First-principles data

1. reaction of SiH(CH3)3 with Si2H6 to form CH3Si(CH3)2SiH3 and SiH4 in the gas phase: transition-state theory with Eckart tunneling on PBE0-D3(BJ)//ωB97X-D3(BJ) (remark: not checked against measurements) log10 of the high-pressure-limit rate constant (cm³ molecule⁻¹ s⁻¹) at 100 °C -49.2, log10 of the high-pressure-limit rate constant (cm³ molecule⁻¹ s⁻¹) at 200 °C -41.9, log10 of the high-pressure-limit rate constant (cm³ molecule⁻¹ s⁻¹) at 300 °C -37.1, log10 of the high-pressure-limit rate constant (cm³ molecule⁻¹ s⁻¹) at 400 °C -33.7
2. gas-phase dissociative ionization e⁻ + ZnMe(OH) → Zn(OH)⁺ + CH3 + 2 e⁻: r2SCAN-D4//ωB97X-D3(BJ) (remark: not checked against measurements) thermodynamic threshold energy at 0 K 11.89 eV
3. amorphous Al2O3 with 7.2 OH/nm², reaction [C2H3O2]* + Mo(CO)6 → [C2H3O2]Mo(CO)5* + CO at a full inhibitor layer of acetic acid (bound by AcOH + OH* → C2H3O2* + H2O; 5.4 per nm²), lateral cell area 1.11 nm², under 10 Pa of gas: transition-state theory on ωB97M-V//r2SCAN+rVV10 (remark: not checked against measurements; one patch of a glass that a learned potential made; the reference layer relaxed to a lower form; the slab has a lower form; with estimated vibrations) activation energy for reaction out of the adsorbed state from the Arrhenius equation at 250 °C 1.20 eV, decadic logarithm of the rate coefficient in s⁻¹ for reaction out of the adsorbed state at 250 °C 1.5, common logarithm of the rate coefficient for the reverse process (per second) at 250 °C 7.3, log10 of the reactive uptake coefficient at 250 °C -9.9
4. regular Ga-O bond near the interface of amorphous SiO2 on β-Ga2O3(-201), 0.0 Å into the β-Ga2O3 from interface 1, total charge 0, reaction: Ga-O + H2 → Ga-H + H-O: r2SCAN + transition-state theory with a kT/h prefactor (remark: one path at one site in one model; the bonds that change differ from those named; not checked against measurements) zero-point-corrected log10 of the reverse reaction rate in s⁻¹ at 125 °C 1.6, zero-point-corrected log10 of the reverse reaction rate in s⁻¹ at 400 °C 6.4
5. CCHCHCHCC adsorbed on the Cu(111) surface: optB88-vdW//rev-vdW-DF2 (remark: the same calculation in rev-vdW-DF2 missed its lab check) formation energy ΔEf with respect to gaseous CH4 and H2 9.37 eV
6. clean C54-TiSi2(001), reaction MoO2Cl2 → MoO2Cl* + Cl* at a full inhibitor layer of aniline (bound by aniline → C6H6N* + H*; 4.5 per nm²), lateral cell area 1.57 nm², under 10 Pa of gas: transition-state theory on r2SCAN+rVV10 (remark: not checked against measurements; from a constrained structure, not a true saddle; other bonds change too; the slab has a lower form; the top may be a constrained point on the way into the layer; with estimated vibrations) common logarithm of the rate coefficient for the reverse process (per second) at 400 °C 3.1
7. amorphous ternary oxide containing gallium and zinc in a mole ratio of 5 to 1, Ga atom (neighbours O at 1.84, 1.93, 2.10, 2.15 and 2.26 Å; H at 1.68 Å; nearest metal Ga at 2.93 Å; 1.68 Å from the defect) at interstitial H (charge -1; as H on metal; nearest metals Ga at 1.7 Å, Ga at 2.0 Å, Ga at 2.2 Å, Ga at 2.7 Å and Ga at 2.9 Å): r2SCAN ΔSCF (remark: not checked against measurements; a learned potential made the glass; usually not the lowest form at this charge; without the cell's charged background, about 0.2 eV higher per unit of positive charge) XPS chemical shift ΔEb of the Ga 2p level relative to its mean in the defect-free film -0.38 eV
8. In-Ga-Zn oxide (amorphous, 4:2:3 metal atomic ratio), O atom (bonded to 1 In and 3 Zn; 2.89 Å from the defect) at an O vacancy holding two H (charge +2; as one H on metal and a hydroxyl; the missing O was bonded to 3 In and 1 Zn; nearest metals In at 2.0 Å, Zn at 2.1 Å, In at 2.3 Å, In at 2.7 Å and Ga at 3.1 Å): r2SCAN meta-GGA (remark: not checked against measurements; a learned potential made the glass; without the cell's charged background, about 0.2 eV higher per unit of positive charge; with the core hole its sign may differ) initial-state O 1s core-level binding energy shift relative to the O average in the defect-free film 0.29 eV, defect-induced initial-state shift in the O 1s binding energy of the same atom 0.58 eV
9. Cd adatom on free-standing 1L 1H-WSe2 with one V_W point defect: HSE06+rVV10 on r2SCAN+rVV10 geometries (remark: the same calculation in r2SCAN+rVV10 missed its lab check) Eb at the lowest-energy site, relative to the free atom (positive = bound) 2.80 eV, energy relative to an adatom on the pristine sheet at its deepest site -2.56 eV
10. amorphous In-Zn oxide (In:Zn = 2:1), O atom (bonded to 3 In; 3.95 Å from the defect) at interstitial H (charge -1; as H on metal; nearest metals Zn at 1.6 Å, Zn at 1.7 Å, In at 3.0 Å, Zn at 3.3 Å and In at 3.4 Å): r2SCAN meta-GGA (remark: not checked against measurements; a learned potential made the glass; usually not the lowest form at this charge; without the cell's charged background, about 0.2 eV higher per unit of positive charge; with the core hole its sign may differ) initial-state O 1s core-level binding energy shift relative to the O average in the defect-free film -0.15 eV, defect-induced initial-state shift in the O 1s binding energy of the same atom -0.04 eV
11. TiAl3 (I4/mmm), H migration by the interstitial mechanism, no tunneling, in the fastest direction, within the (001) plane, under 1 bar of H2, as if the solution stayed dilute and no compound formed: PBEsol + harmonic transition-state theory on rescaled r2SCAN geometries and vibrations (remark: not checked against measurements) log10 permeability in atoms/(m·s) at 100 °C 13.2, log10 permeability in atoms/(m·s) at 400 °C 15.9, log10 permeability in atoms/(m·s) at 800 °C 17.2
12. bare Ru(0001) surface versus a methylated amorphous SiO2 surface used to model SiOCH, with 2.8 Si-CH3 and 1.4 OH per nm², initial uptake of bis(ethylcyclopentadienyl)ruthenium with no inhibitor, partial pressure of the precursor: 10 Pa: transition-state theory on optB88-vdW//r2SCAN+rVV10 (no better than guessing on published processes) (remark: r2SCAN+rVV10 missed its lab check on sticking probabilities; first steps on ideal surfaces, not a film's selectivity; one patch of a glass that a learned potential made; the slab may have a lower form; this approach missed its lab check on selectivity; uptake on Ru(0001) may be too high; uptake on SiOCH may be too high) decadic logarithm of the uptake rate ratio r(Ru(0001))/r(SiOCH) at 250 °C 14.7, decadic logarithm of the uptake rate ratio r(Ru(0001))/r(SiOCH) at 350 °C 12.4
13. clean Si(111)-2×2 with adatoms, band of the Si-H stretch of SiH bonded to four Si (one mode per cell) at the reacting site after the step SiH4(g) → SiH3* + H* (at an adatom and the nearest rest atom (bare Si and bare Si)), 1.5 nm² cell: rev-vdW-DF2 (remark: the product may have lower forms) harmonic wavenumber 2042 cm⁻¹
14. an O vacancy with added 2 H near the interface of amorphous HfO2 on amorphous In3GaZn2O8, 0.1 Å into the amorphous HfO2 from interface 1: r2SCAN meta-GGA (remark: one site in one model; shallow levels aren't counted; the passivant doesn't stay bonded at the defect; a nearby site is lower; a lower state of another sort isn't counted) most stable charge state over the full EF range of the a-In3GaZn2O8 bandgap 4 e
15. the gas-phase dissociative ionization e⁻ + NbO(OMe)2 → NbO(OMe)⁺ + OCH3 + 2 e⁻: CCSD(T)//ωB97X-D3(BJ) (remark: not checked against measurements; some of this molecule's thresholds have a large triples correction) thermodynamic threshold energy at 0 K 11.91 eV
16. hydrogenated amorphous silicon carbonitride (a-SiCN:H, 21 at.% H, Si46N32C26H28 cell), one H2O molecule, transition state at the bottleneck of one cell, ring of 9 Si, 4 C and 5 N atoms, centered 1.42 Å from the nearest atom of the unperturbed glass, shortest contact H–H 1.71 Å: r2SCAN+rVV10 (remark: the glass is a bond-switching model; for the intact gas, which may also react with the glass) overall charge on the molecule by Bader partitioning -0.02 e, longest molecular bond length 0.968 Å, largest shift in position of a host atom 0.56 Å, host strain energy 0.59 eV